Within vdW-DF3-opt2, Mg-site Zn in Ca2 Mg1 Ni2 in C2/m (1 out of 7) is found to have a density of states within about 0.4 eV of the Fermi level of 0.491 states/eV per atom.
A neutral vacant Al site (7-fold site) in Al3 Cu2 Sr1 in Cmcm (24 atoms per supercell) was studied in DFT (r2SCAN), where its mean outward shift of the defect site's first shell of neighbours equals -0.001 Å and its largest shift of a host atom equals 0.157 Å.
Within hybrid DFT (HSE06), C1 Sb2 Ti6 in Fm-3m is found to have a calculated band gap of 0.00 eV.
A two-dimensional (2D) nanosheet of Hf3 Te8 V1 in R-3m (N = 2 layers) was studied in PBEsol+DMFT, where its largest lasting moment of a d shell in the paramagnet equals 2.062 μB and its largest instantaneous moment of a d shell equals 2.565 μB.
Within HSEsol, Ag3 Cd2 Cu1 Si2 Te8 in C2 (remark: doubtful: it includes the strain energy of another functional's geometry) is found to have an energy of mixing from Cu2CdSiTe4 and Ag2CdSiTe4 in the I-42m structure of 3.090 meV/atom.
Within TASK, the (110) surface of zinc-blende beryllium polonide (slab thickness = 12.3 Å) is found to have an ionization potential of 4.94 eV.
In-site Pb in chalcopyrite silver indium ditelluride (1 out of 8) was studied in rev-vdW-DF2 (remark: doubtful: it includes the strain energy of another functional's geometry), where its substitution energy equals 0.77 eV.
A neutral Li interstitial in Cs2ZrBr5I in I4mm (36-atom cell) was studied in DFT (PBEsol), where its net spin moment of the cell equals 1 μB and its largest spin moment on one atom equals 0.199 μB.
Within SevenNet-0 (machine-learned potential), the (11-20) surface of Au1 Pt2 Zn7 in P3m1 (slab thickness = 4.3 Å) is found to have a surface energy of 0.72 J/m².
The (110) surface of In1 Ir2 Mg1 in Fm-3m (slab thickness = 8.9 Å) was studied in HISS, where its work function equals 4.50 eV.
Within PET-MAD-S 1.6 (machine-learned potential), F4 H2 K3 Sc1 in C2/m is found to have a bulk modulus of 28 GPa.
Mn substituting for Ni in RuNi2Ga3 in P4/mmm (1 in 8) was studied in hybrid DFT (HSE06), where its density of states within about 0.4 eV of the Fermi level equals 0.269 states/eV per atom, its spin polarisation near the Fermi level equals -0.98 %, its net spin moment of the cell equals 3.77 μB and its largest spin moment on one atom equals 3.900 μB.
Within hybrid DFT (HSE06), As1 In7 P4 Sb2 in Cm is found to have a calculated widest gap near the Fermi level of 0.383 eV and a calculated gap between filled and empty levels of 0.383 eV.
Cd1 Cu1 O4 Zn2 in P3m1 was studied in DFT (r2SCAN), where its lattice constant a equals 3.266 Å and its lattice constant c equals 11.07 Å.
Within HLE16, a neutral vacant Y site in H2 S1 Se1 Y2 in P-3m1 (24 atoms per supercell) is found to have a calculated widest gap near the Fermi level of 0.511 eV and a calculated gap between filled and empty levels of 0.371 eV.
Within r2SCAN+SOC, neutral Se on the Rh site (6-fold site) in Pd1 Rh5 Se8 in I-4m2 (28 atoms per supercell) is found to have a density of states within about 0.4 eV of the Fermi level of 0.483 states/eV per atom.
Within DFT (PBEsol), the (100) surface of Na3VBr6 in C2 (13.4 Å film) is found to have a surface energy of 0.19 J/m².
Cs4 O4 Ru1 in C2/m was studied in DFT (r2SCAN), where its mean electron effective mass equals 3.79 electron masses.
Within DFT (LDA), a neutral vacant Ge site (site 7 of 9) in C1 Ge9 Si2 in P3m1 (48 atoms per supercell) is found to have a density of states within about 0.4 eV of the Fermi level of 0.138 states/eV per atom.
Within hybrid DFT (HSE06), a neutral As vacancy in BaMnAs2O8 in C2/m (36-atom cell) (remark: not the ground state; doubtful) is found to have a calculated widest gap near the Fermi level of 1.295 eV, a calculated gap between filled and empty levels of 1.295 eV, a net spin moment of the cell of 8 μB and a largest spin moment on one atom of 3.050 μB.
In substituting for Al in MnAl12 in Im-3 (1 in 24) was studied in PET-OMAD-S (machine-learned potential), where its substitution energy equals 0.63 eV.
Within SG4, W substituting for V in Ti3VC2N2 in P4/mmm (1 in 4) (remark: doubtful: it includes the strain energy of another functional's geometry) is found to have a substitution energy of 1.02 eV.
Sn-site Pb in In3 Sn1 in P4/mmm (1 out of 8) was studied in hybrid DFT (HSE06), where its density of states within about 0.4 eV of the Fermi level equals 0.453 states/eV per atom.
Within r2SCAN+D3(BJ), a neutral Al vacancy in SrAl2Te4 in Cccm (28-atom cell) (remark: doubtful) is found to have a net spin moment of the cell of 0.111 μB and a largest spin moment on one atom of 0.033 μB.
N-site O in Hf1 N1 Zr2 in R-3m (1 out of 7) was studied in hybrid DFT (HSE06) (remark: doubtful: it includes the strain energy of another functional's geometry), where its substitution energy equals -1.56 eV.
The (001) surface of Al1 Pd4 in P2_13 (slab thickness = 9.9 Å) was studied in HISS, where its density of states within about 0.2 eV of the Fermi level equals 0.236 states/eV per atom.
Tl-site Bi in thallium monotelluride (TlTe) in C2/c (1 out of 16) was studied in DFT (PBEsol), where its density of states within about 0.4 eV of the Fermi level equals 0.220 states/eV per atom.
Neutral vanadium on the Si site (next to 5 Si, 2 Ti and 3 V) in Si6 Ti2 V1 in C222 (36-atom simulation cell, with respect to the elemental phases) was studied in r2SCAN+D3(BJ) (remark: doubtful: it includes the strain energy of another functional's geometry), where its formation energy equals 1.41 eV.
La1 Mn1 O6 Sb1 in P312 was studied in DFT (PBEsol), where its largest spin moment on one atom equals 2.511 μB.
Within DFT (PBEsol), In substituting for Ga in Mg2Pt3Ga2 in R-3m (1 in 14) is found to have a density of states within about 0.4 eV of the Fermi level of 0.242 states/eV per atom.
ordered Sn0.2Si0.8 in I-4m2 was studied in DFT (r2SCAN), where its lattice constant a equals 3.996 Å and its lattice constant c equals 28.43 Å.
Within HSE06+D3(BJ), a two-dimensional (2D) nanosheet of Pt1 S3 Se1 Sn1 in Cm (1 ML) (remark: doubtful) is found to have an electron affinity of 4.51 eV.